First-principles data

RuScMg₂O₆ (R3, No. 146); r²SCAN; magnetic moment per atom 0.0 μB per atom
KMnCr2Te3 (Pm); GGA-PBE; theoretical band gap 0.1 eV
Ba₃P₁₄ (P3̄m1, No. 164); HSE; theoretical band gap 1.7 eV
Rb3LuAs2O6 (P-3m1); HSE; theoretical minimum direct energy gap 4.82 eV; density ρ 5.03 g cm⁻³; energy relative to competing phases -21 meV atom⁻¹